First-principles data

compound, space group, case, functional, DOS near E_F (about ±0.4 eV) [states/eV per atom]
Ba2Zn4InGe3, P-4m2, -, HSE03, 0.248
NbMo5, C2/m, "V_Mo⁰ defect (site 3 of 3), 36 atoms/cell", SG4, 0.680
Ta2Co3Si, P6_3/mmc, "Ga_Si defect, site fraction 1/6", r²SCAN+SOC, 0.941
La2Ni3ZnSi4, P-4m2, -, BEEF-vdW, 0.450
ZrTi3Pt4Si4, Pm, "neutral Zr-on-Pt antisite (site 2 of 4), 24-atom cell", PBEsol, 0.523
WMoPd4, P4/mmm, -, PBEsol, 0.739
RuCo3Si8, Fmmm, "Si_Co⁰ defect (site 2 of 2), 24 atoms/cell", r²SCAN, 0.289
Ti2N, P-3m1, -, r²SCAN+D3(BJ)-ATM, 0.746
Hf5PtZn4, P4/mmm, "Hg_Zn defect (next to 8 Hf, 1 Pt and 5 Zn), site fraction 1/16", PBEsol, 0.591
Ag12AlGa5, P-62m, -, WC, 0.308
Pd2Au3Cu, C2/m, -, vdW-DF-cx, 0.480
Ag5Cu4, C2/m, "Mg substituting for Ag (site 2 of 3), 1 in 20", PBEsol, 0.294
RhIn5, Pmma, "V_In⁰ defect (site 1 of 4), 24 atoms/cell", vdW-DF2, 0.455
IrGe4, No. 152, "Bi substitutional on Ir, 1 in 6", HSE06, 0.240
In8P7As, Pmmm, "Ru_In defect (site 1 of 4), site fraction 1/16", PBEsol, 0.477
HfPdNiAl, P-3m1, -, LDA, 0.537
TiCu6GeSe8, I-4m2, "neutral Se vacancy (next to 3 Cu and 1 Ti), 32-atom cell", LDA, 0.430
RuPt4, I4/m, "H_i⁰ defect, 30 atoms/cell", r²SCAN, 1.241
LaPt4Ga6, P-6m2, "Au_Pt defect (8-fold site), site fraction 1/12", HSE06, 0.297
A15 V3Au, Pm-3n, "Ti_Au defect, site fraction 1/8", HISS, 0.535
Ti3AuH3, Pm-3n, -, r²SCAN+SOC, 0.464
TiNi2Al, P6_3/mmc, "Ti_Ni⁰ defect, 32 atoms/cell", PBEsol, 0.725
ZrIr7, Fm-3m, -, optB88-vdW, 0.760
Ti5Sn4, P6_3/mcm, -, optPBE-vdW, 0.805